{"formula": "UGe3", "sg": "Pm-3m", "case": "(111) surface, t_film = 9.6 Å", "xc": "GGA-PBEsol", "density of states within about 0.2 eV of the Fermi energy [states/eV per atom]": 1.401}
{"formula": "Rb3AuI2", "sg": "I4/mmm", "case": "(100) surface, 10.2 Å film", "xc": "SOGGA", "conduction band minimum below the vacuum level [eV]": 1.9}
{"formula": "CoTeBr", "sg": "C2/m", "xc": "rVV10", "bulk modulus B0 [GPa]": 37}
{"formula": "Hf6CuZn5", "sg": "C2/m", "case": "Ga substituting for Zn (site 1 of 3), 1 in 10", "xc": "GGA-PBEsol", "substitution energy [eV]": -0.6}
{"formula": "CuWTi", "sg": "P4/nmm", "case": "(100) surface, t_film = 6.3 Å", "xc": "r²SCAN", "surface formation energy [J/m^2]": 3.0}
{"formula": "Sn2Ge9Si", "sg": "Cm", "case": "Pb substitutional on Sn (next to 4 Ge), 1-in-4 replacement", "xc": "GGA-PBEsol", "remark": "doubtful: it relaxed to a cell whose proportions differ from the given one's by over 8%", "density of states within about 0.4 eV of the Fermi energy [states/eV per atom]": 0.088}
{"formula": "Ag4Zr4Si3Ge5", "sg": "I4mm", "xc": "GGA-PBEsol", "theoretical bandgap [eV]": 0.0}
{"formula": "Sn6MgBa2", "sg": "P-3m1", "case": "(11-20) surface, t_film = 10.4 Å", "xc": "r²SCAN", "density of states within about 0.2 eV of the Fermi energy [states/eV per atom]": 0.411}
{"formula": "Al2Ti", "sg": "I41/amd", "case": "(001) surface, t_film = 12.1 Å", "xc": "r²SCAN+rVV10", "density of states within about 0.2 eV of the Fermi energy [states/eV per atom]": 0.458}
{"formula": "V5Ge", "sg": "Cmmm", "case": "(100) surface, 8.2 Å film", "xc": "SG4", "density of states within about 0.2 eV of the Fermi energy [states/eV per atom]": 1.039}
{"formula": "In2ZnSe2S2", "sg": "Cmm2", "xc": "r²SCAN", "cell volume per atom [A^3/atom]": 26}
{"formula": "CoZrSi", "sg": "Pnma", "case": "(100) surface, t_film = 9.6 Å", "xc": "PET-OMat-S (machine-learned potential)", "surface formation energy [J/m^2]": 2.2}